{"formula": "SnHfO4", "sg": "P-3m1", "xc": "optB88-vdW", "volume [Å³/atom]": 14}
{"formula": "KScO2", "sg": "P6_3/mmc", "case": "at 1.5 GPa", "xc": "PBEsol", "volume [Å³/atom]": 15}